Simulation summary

tetragonal Ba1 Hf2 O6 Sr1 (space group P4/mmm) was studied in rSCAN (remark: doubtful), where its hole conductivity effective mass (directional harmonic mean) equals 1.250 m₀. Within PBE, Cs$_2$SnPbCl$_3$Br$_3$ (space group Pm) (at 4.5 GPa) is found to have a hole conductivity effective mass (directional harmonic mean) of 0.216 m₀. Ge$_5$S$_2$SeTe$_2$ (space group I4mm) was studied in PBE, where its hole conductivity effective mass (directional harmonic mean) equals 0.163 m₀. Within rev-vdW-DF2, ordered Sc$_{0.75}$In$_{0.25}$N (space group P$\bar{4}$3m) (remark: doubtful) is found to have a hole conductivity effective mass (directional harmonic mean) of 3.562 m₀. Within LDA, Ruddlesden–Popper Ba$_3$Sn$_2$O$_7$ (remark: doubtful) is found to have a hole conductivity effective mass (directional harmonic mean) of 1.394 m₀. HfZr$_2$SiO$_8$ (space group R$\bar{3}$m) was studied in PBEsol (remark: doubtful), where its hole conductivity effective mass (directional harmonic mean) equals 1.383 m₀. Within rev-vdW-DF2, In4Se3S (space group P3m1) (remark: doubtful: the gap is so narrow that the bands may be inverted) is found to have a hole conductivity effective mass (directional harmonic mean) of 0.092 m₀. Within LDA, AlB$_3$N$_4$ (space group Pm) (under +3.6% shear between [100] and [010]) is found to have a hole conductivity effective mass (directional harmonic mean) of 0.962 m₀. Within r2SCAN+rVV10, Hg2SO4 (space group P2/c) (-3% biaxial strain in the (001) plane, other dimensions held) is found to have a hole conductivity effective mass (directional harmonic mean) of 0.503 m₀. Bi$_4$Ti$_3$O$_{12}$ (space group C2/m) (biaxial ε$_∥$ = -0.8%, (001) plane) was studied in LDA, where its hole conductivity effective mass (directional harmonic mean) equals 1.618 m₀. Within PBE, LaScO$_3$ (space group P3m1) is found to have a hole conductivity effective mass (directional harmonic mean) of 1.905 m₀. Sr2HfTiO6 (space group I4/m) was studied in PBEsol (remark: doubtful), where its hole conductivity effective mass (directional harmonic mean) equals 1.885 m₀. ordered Al$_{1.5}$Ga$_{0.5}$O$_3$ (space group R3) was studied in LDA, where its hole conductivity effective mass (directional harmonic mean) equals 1.717 m₀. Within optB88-vdW, Li$_2$TaNbO$_6$ (space group R3) (uniaxially strained by -1% along [0001]) is found to have a hole conductivity effective mass (directional harmonic mean) of 2.215 m₀, an E(ε) − E(0) of 0.680 meV per atom and a uniaxial stress σ (positive in tension) of -1.997 GPa. MgCdZn$_2$O$_4$ (space group Cm) was studied in PBE, where its hole conductivity effective mass (directional harmonic mean) equals 0.587 m₀. Within r2SCAN, HfPtS$_4$ (space group P2/m) is found to have a hole conductivity effective mass (directional harmonic mean) of 0.585 m₀.